Calculated properties

formula & system & theory & remark & difference of the Hf 4f binding energy from that of gaseous HfF4 (the solid's counted from the Fermi level, and the gas's from the vacuum level) [eV] \\
\hline
monoclinic HfO$_2$(001) film with Ti$_3$AlC(001) top and bottom electrodes & Hf atom (bonded to 1 H at 2.01 Å and 5 O at 2.04 to 2.37 Å; bonded to the added H; 2.9 Å into the monoclinic HfO2(001) from the electrode's outer plane) at H on O's site (1.6 Å into the monoclinic HfO2(001) from the electrode's outer plane) in a stack & r2SCAN ΔSCF & atoms' shifts narrowly missed their lab check; one small model of the interface; the stack's own moments are left out; a final state screened by an electron from the metal, up to 1 eV under the poorly screened one; the oxide's binding energies are probably too high & -9.01 \\
non-crystalline HfO$_2$ confined between the (001) faces of two TiN electrodes & Hf atom (bonded to 1 H at 1.99 Å, 5 O at 2.07 to 2.31 Å and 1 N at 2.34 Å; bonded to the added H; 2.4 Å into the amorphous HfO2 from the electrode's outer plane) at interstitial H (1.6 Å into the amorphous HfO2 from the electrode's outer plane) in a stack & r2SCAN ΔSCF & atoms' shifts narrowly missed their lab check; one small model of the interface; the stack has a lower, rebuilt form; includes a wider rearrangement of the stack; atoms move off their sites; a final state screened by an electron from the metal, up to 1 eV under the poorly screened one; the oxide's binding energies are probably too high & -8.36 \\